With r2SCAN meta-GGA, we obtain for tetragonal Hg2GeSiP4 [I-4, no. 82] a volume of 21.8 Å³ per atom.
With PBEsol+SOC, we obtain for cubic UAgCu4 [F-43m, no. 216] (remark: not the ground state) a density of states within about 0.2 eV of the Fermi level of 1.348 states/eV per atom, a largest spin moment on one atom of 1.112 μB and a largest orbital moment on one atom, in size of 2.463 μB.
Calculations on orthorhombic MgHg2Zn3Te6 [Pmm2, no. 25] (at 3 GPa) with PBEsol+D3 yield an electron effective mass of 0.07 electron masses.
With DFT (PBEsol), we obtain for monoclinic Al5P3As2 [C2, no. 5] a hole mass (harmonic mean over directions) of 0.303 m_e, a shear modulus (Hill average) of 43.18 GPa, a Young's modulus (Hill average) of 110.0 GPa, a Poisson's ratio (Hill average) of 0.273 and a Vickers hardness (empirical estimate) of 6.521 GPa.
With SCAN+rVV10, we obtain for tetragonal Ba2TiSnO6 [P4/mmm, no. 123] (P4/mmm ordered phase, 33% dissimilar pairs) an energy relative to the Fm-3m order of 11.62 meV/atom.
Calculations on kesterite-type Cu2ZnSnS4 ([110] axis strained by -3.6%, remaining dimensions unchanged) with HSE06 hybrid DFT yield a mean distance to the nearest neighbour of 2.313 Å, a shortest distance from Zn to its first shell of neighbours of 2.322 Å and a longest distance from Zn to its first shell of neighbours of 2.329 Å.
With r²SCAN+SOC, we obtain for rhombohedral BaSrZn2 [R3m, no. 160] a density of states within about 0.2 eV of the Fermi level of 0.891 states/eV per atom and a mean Fermi velocity of 2.839 10⁵ m/s.
With BEEF-vdW, we obtain for rhombohedral perovskite LaCuO3 (uniaxial strain ∥ [11-20]: +2%) a density of states within about 0.2 eV of the Fermi level of 0.294 states/eV per atom, an energy relative to the unstrained cell of 2.882 meV/atom and a uniaxial stress, positive in tension of 2.938 GPa.
Calculations on trigonal Hf2Zr3N4 [P-3m1, no. 164] with DFT (PBEsol) yield a formation energy of -1.73 eV per atom.
With HSE06 hybrid DFT, we obtain for rhombohedral Hg2Zn2STe3 [R3m, no. 160] (remark: doubtful: it includes the strain energy of another functional's geometry) a formation energy of -0.40 eV per atom.
With r²SCAN+D3(BJ), we obtain for orthorhombic UO2Br [Cmcm, no. 63] (uniaxial strain ∥ [100]: +2.4%) a magnetic moment of 0.25 μB per atom.
Calculations on tetragonal KAu2PO4 [I-42m, no. 121] with revTPSS yield a density of states within about 0.2 eV of the Fermi level of 0.098 states/eV per atom.